First-principles data

- Ge2 Si3(001) surface (C2/c, no. 15), 12.4 Å film, hydrogen-capped: HSE06 E_vac − E_VBM 5.05 eV
- Fe1 O4 S1(100) surface (Pmn21, no. 31), 11.9 Å film: HISS (remark: not the ground state) E_vac − E_VBM 8.21 eV
- Cd1 Mg1 Te3 Zn1, (010)-oriented slab, about 9 Å thick (on the ordered crystal's own axes): HISS E_vac − E_VBM 6.25 eV
- Ba1 Sc1 Te3(110) surface (C2/m, no. 12), 11.0 Å film: PBEsol E_vac − E_VBM 4.11 eV
- Co1 P1 S1(110) surface (Pmn21, no. 31), 13.3 Å film: SCAN+rVV10 E_vac − E_VBM 5.20 eV
- Ge2 P2 Sr1 (R-3m, no. 166), 2D slab, 2 layers: r2SCAN+rVV10 E_vac − E_VBM 4.08 eV
- Ge1 In1 Te3 (R-3, no. 148), 2D slab, 2 layers: r2SCAN+D3(BJ) E_vac − E_VBM 5.51 eV
- Mn2 O8 Sn1 Sr2(110) surface (C2/m, no. 12), 15.5 Å film: r2SCAN+rVV10 E_vac − E_VBM 4.71 eV